DFT results

With a dielectric-dependent hybrid + spin-orbit coupling, we obtain for BaZrO3/BaSnO3 on BaSnO3(001) a VBM of BaZrO$_{3}$ relative to BaSnO$_{3}$ of 0.110 eV, a theoretical bandgap of BaZrO$_{3}$ of 5.264 eV and a theoretical bandgap of BaSnO$_{3}$ of 3.031 eV. With r2SCAN+rVV10, we obtain for the CuAlSe$_{2}$ (110) (I$\bar{4}$2d)/Ga$_{2}$AsP (100) (P$\bar{4}$m2) [zincblende (110)] heterojunction (remark: not checked against measurements) a VBM of CuAlSe$_{2}$ relative to Ga$_{2}$AsP of -0.03 eV and a CBM of CuAlSe$_{2}$ relative to Ga$_{2}$AsP of 0.10 eV. Calculations on a Mo$_{2}$N contact on AlN (000$\bar{1}$) with r2SCAN with HSE06 band edges (remark: this method failed its lab check) yield a barrier height Φ$_{Bn}$ of 3.07 eV and a barrier height Φ$_{Bp}$ of 2.53 eV. With DFT (r2SCAN), we obtain for a ScPd$_{2}$Ga contact on Si (111) a specific interface energy γ$_{i}$ of 0.06 J m-2. Calculations on Sn (100)/MgF$_{2}$ (100) (rutile type) with r2SCAN+rVV10 (remark: this method failed a lab check: a work of adhesion's change between two substrates) yield an interfacial cleavage energy of 0.21 J m-2, a work of adhesion W$_{ad}$ (at most 2γ_metal) of 0.21 J m-2 and a contact angle θ of 130 °. Calculations on the Ni$_{2}$B (101) (I4/mcm)/BaMgF$_{4}$ (010) (Cmc2$_{1}$) contact with r2SCAN+rVV10 with HSE06 band edges (remark: this method failed a lab check: a barrier's change between two metals on one substrate) yield a barrier height Φ$_{Bn}$ of 3.25 eV and a barrier height Φ$_{Bp}$ of 6.21 eV. With r2SCAN with HSE06 band edges, we obtain for an YNi contact on InAs (110) (remark: this method failed its lab check) a barrier height Φ$_{Bn}$ of -0.54 eV and a barrier height Φ$_{Bp}$ of 0.79 eV. Calculations on WTeSe on HfS2 with r2SCAN+rVV10 with HSE06 band edges (remark: this method failed a lab check: barrier for holes) yield a VBM of HfS$_{2}$ relative to WTeSe of -1.420 eV. With r2SCAN+rVV10, we obtain for Cd (0001)/Li$_{2}$CO$_{3}$ (001) (zabuyelite type) an interfacial spacing d of 2.99 Å. Calculations on a TiAl$_{2}$ contact on InAlAs$_{2}$ (110) with r2SCAN with HSE06 band edges (remark: this method failed its lab check) yield a barrier height Φ$_{Bn}$ of 0.39 eV and a barrier height Φ$_{Bp}$ of 0.97 eV. Calculations on the InGaSb$_{2}$ (112) (P$\bar{4}$m2) [zincblende (110)]/AgGaTe$_{2}$ (110) (I$\bar{4}$2d) heterojunction, lattice match 2 with r2SCAN+rVV10 with dielectric-dependent hybrid r2SCAN band edges (remark: not checked against measurements) yield a VBM of InGaSb$_{2}$ relative to AgGaTe$_{2}$ of 0.64 eV and a CBM of InGaSb$_{2}$ relative to AgGaTe$_{2}$ of -0.46 eV. With a dielectric-dependent hybrid + spin-orbit coupling, we obtain for the β-AlGaO$_{3}$–β-Ga$_{2}$O$_{3}$ heterointerface, (001) orientation, at the in-plane lattice constant of β-Ga$_{2}$O$_{3}$ a CBM of β-Ga$_{2}$O$_{3}$ relative to β-AlGaO$_{3}$ of -0.863 eV, a theoretical bandgap of β-AlGaO$_{3}$ of 6.044 eV and a theoretical bandgap of β-Ga$_{2}$O$_{3}$ of 5.041 eV. With r2SCAN+rVV10 with HSE06 band edges, we obtain for the YF$_{3}$ (010) (Pnma)/In$_{4}$Te$_{3}$ (010) (Pnnm) heterojunction a VBM of YF$_{3}$ relative to In$_{4}$Te$_{3}$ of -6.23 eV and a CBM of YF$_{3}$ relative to In$_{4}$Te$_{3}$ of 3.62 eV. With DFT (r2SCAN), we obtain for a Sn contact on AlGaSb$_{2}$ (110) a specific interface energy γ$_{i}$ of 0.30 J m-2. Calculations on I4/mmm In(101) on P63/mmc Ti(0001) with r2SCAN+rVV10 yield a work of separation (WoS) of 2.71 J m-2, a shortest interatomic distance across the interface of 2.69 Å and a contact potential across the interface of -0.67 eV. With r2SCAN with HSE06 band edges, we obtain for CoGa3 on InGaAs2(001) (remark: this method failed its lab check) a barrier height Φ$_{Bn}$ of -0.03 eV and a barrier height Φ$_{Bp}$ of 0.55 eV.